PET-OMAD-S (machine-learned potential) gives silicon (remark: without LO-TO splitting) a highest zone-center phonon frequency of 506 cm-1. Measurements on it find a highest zone-centre phonon of 520 cm⁻¹ (Raman scattering).

DFT-PBEsol gives CMoN₂Nb₂ (P6̄m2) (remark: without LO-TO splitting) a highest zone-center phonon frequency of 694 cm-1.

DFT-PBEsol gives InN₂Sc (R3̄m) (remark: without LO-TO splitting) a highest zone-center phonon frequency of 580 cm-1.

PET-OMAD-S (machine-learned potential) predicts that tetragonal germanium oxide (remark: without LO-TO splitting) has a highest zone-center phonon frequency of 810 cm-1. In the lab, GeO2 (P42/mnm) shows a highest zone-centre phonon of 870 cm⁻¹ (rutile, B2g Raman).

DFT-PBE predicts that delta′-Al₃Li (remark: without LO-TO splitting) has a highest zone-center phonon frequency of 359 cm-1.

DFT (LDA) predicts that AlB2-type yttrium diboride (remark: without LO-TO splitting) has a highest zone-center phonon frequency of 634 cm-1.

DFT-PBEsol gives AlB2-type lutetium diboride (remark: without LO-TO splitting) a highest zone-center phonon frequency of 703 cm-1.

PET-OMAD-S (machine-learned potential) gives rock-salt scandium arsenide (Fm3̄m) (external pressure of 10 GPa) (remark: without LO-TO splitting) a highest zone-center phonon frequency of 287 cm-1.